Task: estimate the r2SCAN meta-GGA result for AlMn2 in I4/mmm.
Answer: mass per unit volume 5.61 g/cm3, formation energy ΔE_cp relative to the most competing phases 38 meV per atom, atomization energy per atom 3.54 eV/atom and N(E_F) 0.77 per eV per atom

Task: estimate the r2SCAN meta-GGA result for Ca2LaMg2Ge2O12As in Ibca.
Answer: mean atomic volume 12.2 Å^3/atom

Q: What does r2SCAN meta-GGA give for TcMnO5 in I-4 (remark: the magnetic order is undecided)?
A: The largest atom-resolved magnetic moment is 2.99 μB, the saturation magnetic polarisation J_s is 0.51 T and the ferromagnetic stabilization energy relative to the lowest competing magnetic order is 1 meV per magnetic atom.

Q: What does HSE06 hybrid DFT give for TaHf2O5N in P2_1/c?
A: The mean atomic volume is 11.2 Å^3/atom.

Q: What does r2SCAN meta-GGA give for orthorhombic LuLaO3?
A: The formation energy is -3.78 eV/atom.

Task: estimate the r2SCAN+U+rVV10 result for CrCuO4 in P-1.
Answer: mean atomic volume 11.4 Å^3/atom

Task: estimate the HSE06 hybrid DFT result for SnTeO4F2 in P2_1/c.
Answer: calculated E_g 2.66 eV

Q: What does r2SCANh give for Tl2Cu7Mg16Al7Se32 in P-42m?
A: The mean atomic volume is 24.6 Å^3/atom.